Task: estimate the PET-OMat-S (machine-learned potential) result for the CuZr2(110) surface (C2/m) (t_film = 9.0 Å).
Answer: surface energy 1.6 J/m2

Task: estimate the DFT (PBE) result for the O2SZn3(100) surface (Imm2) (t_film = 7.0 Å).
Answer: surface energy 0.5 J/m2

Q: What does DFT (PBEsol) give for the AgZr2(001) surface (I4/mmm) (t_film = 11.9 Å)?
A: The surface energy is 2.5 J/m2.

Q: What does DFT (LDA) give for the hexagonal BiNa3(0001) surface (P6_3/mmc) (t_film = 19.2 Å)?
A: The surface energy is 0.3 J/m2.

Q: What does DFT (PBEsol) give for the (110) surface of YSc2N3 (I4/mmm) (6.9 Å film)?
A: The surface energy is 1.1 J/m2.

Q: What does PET-OMat-S (machine-learned potential) give for the (101) surface of Ta2Si (I4/mcm) (3.9 Å film)?
A: The surface energy is 2.4 J/m2.

Q: What does DFT (r2SCAN) give for the ordered Hf1.5Ti0.5CN(110) surface (P4mm) (t_film = 4.5 Å)?
A: The surface energy is 1.8 J/m2.

Q: What does PW91 give for the As2Ga3Sb(010) surface (Imm2) (t_film = 18.5 Å) (remark: doubtful: it includes the strain energy of another functional's geometry)?
A: The surface energy is 0.6 J/m2.